First-principles data

[PET-OMat-S (machine-learned potential)] BeMg2Zn2Te5 (space group R3m, #160): Hill-averaged shear modulus G_H = 17.64 GPa, VRH Young's modulus = 46.09 GPa, elastic stiffness c11 = 64.56 GPa, elastic stiffness c12 = 26.23 GPa, elastic stiffness c13 = 23.91 GPa, elastic stiffness c33 = 81.31 GPa
[r2SCAN] NaAg3Li2Sb2 (space group P3m1, #156) (remark: doubtful: the cell and its end members may not have kept one structure): Na2LiSb–Ag2LiSb mixing energy (P63/mmc endmembers as reference) = -0.855 meV atom⁻¹
[HSE06] Zr2Co2FeNi (space group C2/m, #12) (remark: doubtful): lowest Γ-point phonon frequency excluding acoustic modes (imaginary reported as negative) = 98.30 1/cm
[r2SCAN] ZnAsTe (space group Pmn21, #31): mean atomic volume = 23.8 Å³ per atom
[PET-OMat-S (machine-learned potential)] SrP (space group P-6m2, #187): E_f = -1.01 eV/atom
[LDA] ZrHfZn (space group I4mm, #107): mean atomic volume = 18.8 Å³ per atom
[LDA] Ir2Hg5 (space group C2/m, #12) (remark: doubtful: it includes the strain energy of another functional's geometry): E_f = 0.28 eV/atom
[PBEsol] Al5P2As2Sb (space group I-4m2, #119): θ_D from elastic constants = 394.9 K